Simulation summary

crystal & space group & system & functional & remark & result & experiment \\
\hline
elemental silicon & - & diffusion of interstitial Ti, diamond-cubic, q=0, unpaired electrons: 2 & RPA+ on r2SCAN's orbitals & r2SCAN's gap at that k-point is only 0.39 eV in one structure, and the RPA is unsure at small gaps & migration barrier in all three dimensions 1.92 eV & - \\
germanium(IV) oxide & P3121 & diffusion of interstitial S, α-quartz, q=0 & DFT-HSE06 & - & migration barrier along [0 0 1] 1.06 eV & - \\
Al2O3 & R-3c & P migration by the interstitial mechanism, corundum, charge +5 & DFT-HSE06 & r2SCAN's barrier changed by +0.91 eV from the smaller supercell to the larger, so it may not be converged in the cell's size & energy barrier for three-dimensional migration 3.70 eV & - \\
carborundum & - & diffusion of interstitial O, 4H, q=-2 & RPA+ on r2SCAN's orbitals & r2SCAN's gap at that k-point is only 0.30 eV in one structure, and the RPA is unsure at small gaps; r2SCAN's own value at that k-point differs by 0.73 eV from that with the cell's usual sampling, so the defect's levels disperse or its state differs; this method missed its lab check & migration energy within the (0 0 1) plane 3.15 eV & - \\
BeO & P63mc & Br migration by the interstitial mechanism, wurtzite, charge +1 & DFT-HSE06 & - & migration barrier within the (0 0 1) plane 2.30 eV & - \\
gallium mononitride & P63mc & diffusion of interstitial Si, wurtzite, q=+4 & DFT-r2SCAN & In r2SCAN another form that isn't compact lies up to 0.1 eV below the one that the barrier counts from & migration barrier within the (0 0 1) plane 1.90 eV; upper limit on E_mig for 3D diffusion 2.04 eV & - \\
WSe2 & P63/mmc & N migration by the interstitial mechanism, bulk 2H, charge 0, unpaired electrons: 1 & DFT-r2SCAN & - & migration barrier within the (0 0 1) plane 2.17 eV; upper limit on E_mig for 3D diffusion 3.37 eV & - \\
zinc monoxide & P63mc & diffusion of interstitial Au, wurtzite, q=+1 & DFT-r2SCAN & - & energy barrier for three-dimensional migration 1.05 eV & - \\
GaP & F-43m & Si migration by the vacancy mechanism, zinc-blende, on Ga's site, paired with a vacancy of Ga, charge -2 & DFT-HSE06 & - & energy barrier for three-dimensional migration 2.65 eV; energy of the highest-lying transition state in which the impurity atom moves 2.65 eV & - \\
Ba2ZnSb2 & Ibam & Zn vacancy hopping, ion charge: 2, path: the easiest & HSE06 on a learned potential's paths & - & migration barrier 1.35 eV & - \\
gallium sesquioxide & C2/m & vacancy-assisted diffusion of substitutional Be on Ga sites, β-phase, q=-4 & DFT-r2SCAN & The guest and the vacancy have formal charges of one sign, so they may repel, and be kept together only by the definition & migration barrier along [0 0 1] 1.70 eV; energy of the highest-lying transition state in which the impurity atom moves 1.65 eV; upper limit on E_mig for 3D diffusion 2.11 eV & - \\
indium monophosphide & F-43m & vacancy-assisted diffusion of substitutional Ca on In sites, zinc-blende, q=-4 & DFT-r2SCAN & The guest and the vacancy have formal charges of one sign, so they may repel, and be kept together only by the definition & energy barrier for three-dimensional migration 1.72 eV; energy of the highest-lying transition state in which the impurity atom moves 0.25 eV & - \\
tetragonal cerium dicarbide & - & diffusion of interstitial C, path: the easiest & r2SCAN on a learned potential's paths & - & migration barrier 0.37 eV & - \\
zinc telluride & - & diffusion of interstitial K, zinc-blende, q=+1 & DFT-HSE06 & The lowest form's or the saddle's largest moves, in the smaller cell and then in HSE06, add up to over 0.8 Å, so HSE06's value is less sure; this method missed its lab check & migration barrier in all three dimensions 1.08 eV & - \\
nickel & Fm-3m & vacancy-assisted diffusion of substitutional Si on Ni sites, fcc & DFT-r2SCAN & - & energy barrier for three-dimensional migration 1.09 eV; energy of the highest-lying transition state in which the impurity atom moves 0.89 eV; activation energy of diffusion 2.49 eV; vacancy formation energy (VFE) 1.52 eV; solute-vacancy binding energy (positive = attractive) 0.12 eV & Ni (Fm-3m): activation energy of diffusion = 61.7 kcal/mol, or 2.68 eV (for Si, 1 at% Si) \\
zirconium(IV) silicate & - & diffusion of interstitial H, zircon-type, q=-1 & DFT-r2SCAN & this method missed its lab check & migration barrier in all three dimensions 0.38 eV & - \\
carbon & - & diffusion of interstitial S, diamond-cubic, q=0 & CCSD(T) embedded in RPA+ & HSE06's own value at that k-point differs by 0.47 eV from that with the cell's usual sampling, so the defect's levels disperse or its state differs & migration barrier in all three dimensions 3.79 eV & - \\
HfO2 & - & Sn migration by the interstitial mechanism, monoclinic, charge 0 & RPA+ on HSE06's orbitals & this method missed its lab check & migration barrier along [1 0 1] 2.27 eV & - \\
cadmium(II) telluride & F-43m & diffusion of interstitial Ag, zinc-blende, q=+1 & DFT-r2SCAN & - & energy barrier for three-dimensional migration 0.14 eV & - \\
gallium(III) antimonide & - & diffusion of interstitial Au, zinc-blende, q=+1 & RPA+ on r2SCAN's orbitals & - & migration barrier in all three dimensions 0.32 eV & - \\
aluminium arsenide & - & diffusion of interstitial Zn, zinc-blende, q=0 & DFT-HSE06 & In earlier runs, with structures that HSE06 relaxed itself, its barrier was 0.97 eV, so r2SCAN's may not suit this or the later methods & migration barrier in all three dimensions 1.09 eV & - \\
BN & - & Ni migration by the interstitial mechanism, zinc-blende, charge 0 & DFT-r2SCAN & this method missed its lab check & migration barrier in all three dimensions 1.31 eV & - \\
Sc2O3 & Ia-3 & Ti migration by the vacancy mechanism, bixbyite, on Sc's site, paired with a vacancy of Sc, charge -2 & DFT-HSE06 & - & energy barrier for three-dimensional migration 2.89 eV; energy of the highest-lying transition state in which the impurity atom moves 2.89 eV & - \\
hafnium zirconate & Pc & diffusion of interstitial Ge, ordered ferroelectric, q=0 & DFT-HSE06 & - & migration barrier along [0 0 1] 1.40 eV & - \\
HgCdTe2 & P-4m2 & Cd vacancy hopping, ion charge: 2, path: the easiest & HSE06 on a learned potential's paths & - & migration barrier 1.13 eV & - \\
diindium trioxide & - & vacancy-assisted diffusion of substitutional B on In sites, bixbyite, q=-3 & DFT-HSE06 & this method missed its lab check & migration barrier in all three dimensions 2.23 eV & - \\
lanthanum aluminium oxide & R-3c & diffusion of interstitial Ti, rhombohedral, q=+4 & DFT-r2SCAN & In r2SCAN a form with the displaced host atom further from the guest, or the host further rearranged, lies up to 0.3 eV below the lowest compact form & energy barrier for three-dimensional migration 2.42 eV & - \\
AgVP2Se6 & P1 & diffusion of interstitial Ag, ion charge: 1, path: the easiest & r2SCAN+rVV10 on a learned potential's paths & - & migration barrier 0.45 eV & - \\
trisilicon tetranitride & - & vacancy-assisted diffusion of substitutional C on N sites, β-phase, q=0 & DFT-HSE06 & In r2SCAN a form with the empty site further from the guest, or the host further rearranged, lies up to 0.4 eV below the lowest compact form; The program warned of excitonic_instability at the lowest form or on the highest hop, so an electronic state may not be the lowest; At the highest saddle the closed shell isn't the lowest electronic state; this method missed its lab check & energy barrier E_mig for migration at least along [0 0 1] 5.19 eV & - \\
Sr6ZrO8 & Fm-3m & diffusion of interstitial Sr, ion charge: 2, path: the easiest & HSE06 on a learned potential's paths & - & migration barrier 2.86 eV & - \\
BAs & - & Mn migration by the interstitial mechanism, zinc-blende, charge 0, unpaired electrons: 3 & RPA+ on HSE06's orbitals & this method missed its lab check & migration barrier in all three dimensions 1.83 eV & - \\
InGaAs2 & - & diffusion of interstitial Zn, ordered zinc-blende, q=+2 & RPA+ on HSE06's orbitals & The program warned of gap_may_close & migration energy within the (0 0 1) plane 0.72 eV & - \\